1. AlB2-type hafnium diboride [P6/mmm]: rev-vdW-DF2 (remark: not checked against measurements) ΔHf(298 K), harmonic approximation -1.037 eV atom⁻¹
2. MoCl4 [P-31m]: r²SCAN+rVV10//rev-vdW-DF2 (remark: not checked against measurements; has imaginary modes; open d shells are described poorly without a U) heat of formation at 298 K from solid molybdenum and Cl2 gas at 1 bar, with harmonic phonons -1.093 eV atom⁻¹
3. WAl12 [Im-3]: RPBE//rev-vdW-DF2 ΔHf(298 K), harmonic approximation -0.072 eV atom⁻¹
4. fcc nickel hydride: rev-vdW-DF2 (remark: not checked against measurements) heat of formation at 298 K from solid nickel and H2 gas at 1 bar, with harmonic phonons -0.049 eV atom⁻¹
5. NbZn16 [Cmcm]: RPBE//rev-vdW-DF2 (remark: not checked against measurements) ΔHf(298 K), harmonic approximation -0.030 eV atom⁻¹
6. rhodium(III) bromide [C2/m]: r²SCAN+rVV10//rev-vdW-DF2 (remark: not checked against measurements; has imaginary modes) heat of formation at 298 K from solid rhodium and Br2 gas at 1 bar, with harmonic phonons -0.781 eV atom⁻¹
7. Pt2Al3 [P-3m1]: rev-vdW-DF2 ΔHf(298 K), harmonic approximation -0.988 eV atom⁻¹
8. rocksalt niobium monocarbide [Fm-3m]: rev-vdW-DF2 (remark: not checked against measurements) ΔHf(298 K), harmonic approximation -0.649 eV atom⁻¹
9. cubic vanadium carbide: rev-vdW-DF2 (remark: not checked against measurements) ΔHf(298 K), harmonic approximation -0.543 eV atom⁻¹
10. hafnium triiodide [P6_3/mcm]: r²SCAN+rVV10//rev-vdW-DF2 (remark: not checked against measurements; has imaginary modes) heat of formation at 298 K from solid hafnium and I2 gas at 1 bar, with harmonic phonons -1.288 eV atom⁻¹
11. W3O8 [Pbam]: r²SCAN+rVV10//rev-vdW-DF2 (remark: not checked against measurements) heat of formation at 298 K from solid tungsten and O2 gas at 1 bar, with harmonic phonons -2.274 eV atom⁻¹
12. beta-platinum dioxide: optB88-vdW//rev-vdW-DF2 (remark: not checked against measurements) heat of formation at 298 K from solid platinum and O2 gas at 1 bar, with harmonic phonons -0.664 eV atom⁻¹